compound  space group  system  functional  result
tetragonal As2 In3 P1  I-4m2, no. 119  -  PBE  bulk elastic modulus 52 GPa
orthorhombic scandium niobate  Cmmm, no. 65  sheared by +4.5% between the [001] and [100] axes  r2SCAN  hole effective mass (harmonic mean over directions) 2.175 m_0